{"formula": "CrMoV2", "sg": "Fm-3m, no. 225", "case": "+1.5% axial strain in the [110] direction", "xc": "BLYP", "DOS within ~0.2 eV of EF [states/eV per atom]": 0.855, "mean Fermi velocity ⟨vF⟩ [10⁵ m/s]": 5.106, "total energy per atom referenced to zero strain [meV atom⁻¹]": 1.143, "uniaxial normal stress (compression negative) [GPa]": 1.619}
{"formula": "Co3Ge", "sg": "Pm-3m, no. 221", "xc": "PBEsol", "DOS within ~0.2 eV of EF [states/eV per atom]": 1.684, "mean Fermi velocity ⟨vF⟩ [10⁵ m/s]": 1.464, "degree of spin polarisation around EF [%]": -50.94, "largest atomic spin magnetic moment [Bohr magnetons]": 0.905}
{"formula": "As2CaMgRb2", "sg": "P-4m2, no. 115", "xc": "SOGGA", "remark": "without LO-TO splitting", "highest Γ-point phonon frequency [cm-1]": 250}
{"formula": "BaZnOS (barium zinc oxysulfide)", "sg": "Cmcm, no. 63", "xc": "PBEsol", "formation enthalpy [eV atom⁻¹]": -1.88}
{"formula": "FeAuBi3", "sg": "P21/m", "xc": "HSE06", "formation enthalpy [eV atom⁻¹]": 0.11}
{"formula": "SrGa2O4 (strontium gallate)", "sg": "P21, no. 4", "xc": "r2SCAN", "remark": "without LO-TO splitting", "highest Γ-point phonon frequency [cm-1]": 791}
{"formula": "Co4HfPt", "sg": "F-43m, no. 216", "xc": "LDA", "remark": "doubtful: it includes the strain energy of another functional's geometry", "formation enthalpy [eV atom⁻¹]": -0.33}
{"formula": "IrPtTi", "sg": "P63/mmc, no. 194", "xc": "r2SCAN", "intrinsic resistivity at 300 K [micro-ohm cm]": 40.3}
{"formula": "C4Cr3Nb", "sg": "Pm-3m, no. 221", "xc": "HSE06", "Poisson's ratio from the Hill-averaged bulk and shear moduli": 0.247, "longitudinal wave velocity of the polycrystalline aggregate [km/s]": 8.626, "S-wave velocity of the polycrystalline material [km/s]": 4.997, "θD from elastic constants [K]": 773.4}
{"formula": "InIrMgZr", "sg": "F-43m, no. 216", "case": "(001) plane strained biaxially by +3%, remaining dimensions unchanged", "xc": "PET-OMat-S (machine-learned potential)", "remark": "without LO-TO splitting", "highest Γ-point phonon frequency [cm-1]": 258}
{"formula": "Ga2AlB2P5", "sg": "R3m", "xc": "PET-OMAD-S (machine-learned potential)", "K0 [GPa]": 101}
{"formula": "Ag2GeHgSSe3", "sg": "Cm, no. 8", "xc": "LDA", "atomic volume [Å³ per atom]": 24.2}